At the r2SCAN with spin–orbit coupling level, BaSrReN3 in P63/mmc shows a valence spin splitting of 0.00 meV, a valence spin splitting coefficient α of 0.00 eV Å, a conduction spin splitting of 0.00 meV and a conduction spin splitting coefficient α of 0.00 eV Å. At the r2SCAN with spin–orbit coupling level, monoclinic Cu$_{2}$SiS$_{3}$ shows a valence spin splitting of 0.00 meV and a conduction spin splitting of 5 meV. At the r2SCAN with spin–orbit coupling level, C4H11NO4 in Pca21 shows a valence spin splitting of 0.00 meV and a conduction spin splitting of 1 meV. At the r2SCAN with spin–orbit coupling level, glaserite-type V$_{2}$ScK$_{3}$O$_{8}$ shows a valence spin splitting of 0.00 meV, a valence spin splitting coefficient α of 0.00 eV Å, a conduction spin splitting of 0.00 meV and a conduction spin splitting coefficient α of 0.00 eV Å. At the r2SCAN with spin–orbit coupling level, CsH$_{4}$I$_{3}$ in C2/m, monoclinic shows a valence spin splitting of 0.00 meV, a valence spin splitting coefficient α of 0.00 eV Å, a conduction spin splitting of 0.00 meV and a conduction spin splitting coefficient α of 0.00 eV Å. According to r2SCAN with spin–orbit coupling, AgRbS in P6$_{3}$/mmc, hexagonal has a valence spin splitting of 0.00 meV, a valence spin splitting coefficient α of 0.00 eV Å, a conduction spin splitting of 0.00 meV and a conduction spin splitting coefficient α of 0.00 eV Å. According to r2SCAN with spin–orbit coupling, ordered Ba$_{3}$BiSb$_{0.5}$As$_{0.5}$ in P2$_{1}$/c, monoclinic has a valence spin splitting of 0.00 meV, a valence spin splitting coefficient α of 0.00 eV Å, a conduction spin splitting of 0.00 meV and a conduction spin splitting coefficient α of 0.00 eV Å. According to r2SCAN with spin–orbit coupling, PtK$_{2}$F$_{6}$ in P$\bar{3}$m1, trigonal has a valence spin splitting of 0.00 meV, a valence spin splitting coefficient α of 0.00 eV Å, a conduction spin splitting of 0.00 meV and a conduction spin splitting coefficient α of 0.00 eV Å.